Computed values

β-Si3N4(0001) with 6.0 NH2 and 6.0 NH per nm², band of the rock of CH3 bonded to C (mixed with the C-C stretch of CH3 bonded to C; the 3rd highest in wavenumber of 4 such; 4 modes per cell) at the reacting site after the step N-H* + Mo(NtBu)2(NMe2)2 → N-Mo(NtBu)2(NMe2)* + HNMe2, 1.5 nm² cell by r2SCAN+rVV10 (remark: the product may have lower forms) => contribution of the assigned motion to the band 70 %
OH-terminated amorphous InGaZnO4 (6.9 OH nm⁻²), band of the rock of CH3 bonded to C (mixed with the C-C stretch of CH3 bonded to C; the lower in wavenumber of 2 such; one mode per cell) at the reacting site before the step O-SiH2(NEt2)* + H2O → O-SiH2(OH)* + HNEt2 (earlier: SiH2(NEt2)2 binds at O-H and loses NEt2 as HNEt2), 1.2 nm² per periodic cell by r2SCAN+rVV10 (remark: one small patch, and a learned potential made the glass) => contribution of the assigned motion to the band 53 %
OH-terminated α-Al2O3(0001) with 15.3 bridging OH nm⁻², band of the skeletal bend at C bonded to three C and Ru (the lower in wavenumber of 2 such; one mode per cell) at the reacting site after the step O-H* + Ru(EtCp)2 → O-Ru(EtCp)* + EtCpH, 1.4 nm² per periodic cell by r2SCAN+rVV10 (remark: the product may have lower forms) => contribution of the assigned motion to the band 31 %
clean Ru(0001), band of the skeletal bend at Ru bonded to C and 9 Ru (mixed with the skeletal bend at CH2 bonded to C and three Ru; antisymmetric Ru-C stretch of CH2 bonded to C and three Ru; one mode per cell) at the reacting site before the step Et* → CH2=CH2* + H* (earlier: Et is adsorbed alone), 1.0 nm² per periodic cell by r2SCAN+rVV10 => contribution of the assigned motion to the band 38 %
NH2/H-terminated AlN(10-10) (one NH2 on each surface Al, one H on each surface N), band of the bend of NH bonded to Al and Hf (mixed with the Al-N stretch of NH2 bonded to Al; the higher in wavenumber of 2 such; one mode per cell) at the reacting site after the step N-H* + N-Hf(NH2)3* → (N)2Hf(NH2)2* + NH3 (earlier: HfCl4 binds at N-H and loses Cl as HCl, then NH3 replaces the grafted group's Cl with NH2, releasing HCl (three times)), 0.9 nm² per periodic cell by r2SCAN+rVV10 (remark: the product may have lower forms) => contribution of the assigned motion to the band 27 %
(101) surface of α-cristobalite SiO2 with 4.9 Q³ silanols/nm², band of the skeletal bend at O bonded to C and Hf (mixed with the skeletal bend at Hf bonded to two Cl and four O; one mode per cell) at the reacting site after the step O-HfCl3* + HCOOH → O-HfCl2(O2CH)* + HCl (earlier: HfCl4 binds at O-H and loses Cl as HCl), 1.6 nm² per periodic cell by r2SCAN+rVV10 (remark: the product may have lower forms) => contribution of the assigned motion to the band 61 %
O/Ir(111) at θ = 1/4 ML, fcc hollow sites, (2×2), band of the rock of CH2 bonded to C and Ir (mixed with the skeletal bend at C bonded to three C and Pt; one mode per cell) at the reacting site after the step Pt(MeCp)Me3 → C9H15Pt* + H* (Pt(MeCp)Me3 dissociates at a C-H bond of the ring's methyl), 1.0 nm² per periodic cell by r2SCAN+rVV10 (remark: the product may have lower forms; less sure, as it couples to atoms that were held) => contribution of the assigned motion to the band 35 %
hydroxyl-covered monoclinic HfO2(001) with 7.6 bridged OH groups per nm², band of the Mo-Cl stretch of Cl bonded to Mo (one mode per cell) at the reacting site before the step O-H* + O-MoO2Cl* → (O)2MoO2* + HCl (earlier: MoO2Cl2 binds at O-H and loses Cl as HCl), 1.1 nm² per periodic cell by r2SCAN+rVV10 (remark: less sure, as it couples to atoms that were held) => contribution of the assigned motion to the band 79 %
clean Mo(110), band of the twist of NH2 bonded to two Mo (mixed with the wag of NH2 bonded to two Mo; the higher in wavenumber of 2 such; one mode per cell) at the reacting site after the step N2H4 → NH2* + NH2* (N2H4 dissociates at its N-N bond), 1.1 nm² per periodic cell by r2SCAN+rVV10 (remark: the product may have lower forms) => contribution of the assigned motion to the band 54 %
Ge(100)-(2×1), with one H on each dimer atom, band of the rock of CH3 bonded to C (mixed with the skeletal bend at N bonded to two C and Hf; skeletal bend at Hf bonded to Ge and three N; the 3rd highest in wavenumber of 3 such; 2 modes per cell) at the reacting site after the step Ge-H* + Hf(NEtMe)4 → Ge-Hf(NEtMe)3* + HNEtMe, 1.3 nm² cell by r2SCAN+rVV10 (remark: the product may have lower forms) => contribution of the assigned motion to the band 38 %
clean Si(001)-2×1, band of the bend of SiH bonded to B, C and two Si (the higher in wavenumber of 2 such; one mode per cell) at the reacting site after the step BH3(g) → BH2* + H* (at the two atoms of one dimer (bare Si and bare C)), 2.4 nm² cell by r2SCAN+rVV10 (remark: the product may have lower forms) => contribution of the assigned motion to the band 75 %
fluorinated monoclinic ZrO2(-111), with 18.0 F per nm², band of the Zr-F stretch of F bonded to two Zr (mixed with the antisymmetric Zr-F stretch of F bonded to three Zr; the higher in wavenumber of 2 such; 8 modes per cell), 1.3 nm² cell by r2SCAN+rVV10 (remark: less sure, as it couples to atoms that were held) => contribution of the assigned motion to the band 73 %
bare Al(111), band of the bend of CH bonded to two C (mixed with the C-C stretch of CH bonded to two C; bend of CH bonded to two C and Ru; the 3rd highest in wavenumber of 6 such; one mode per cell) at the reacting site after the step RuCp2 → Ru(C5H5)* + C5H5*, 1.1 nm² cell by r2SCAN+rVV10 (remark: the product may have lower forms) => contribution of the assigned motion to the band 52 %
bare InP(110) surface with no adsorbates, band of the rock of CH3 bonded to Si (mixed with the antisymmetric Si-C stretch of CH3 bonded to Si; the 4th highest in wavenumber of 4 such; 2 modes per cell) at the reacting site after the step SiMe3(NMe2) → SiMe3* + NMe2*, 1.5 nm² per periodic cell by r2SCAN+rVV10 (remark: the product may have lower forms) => contribution of the assigned motion to the band 73 %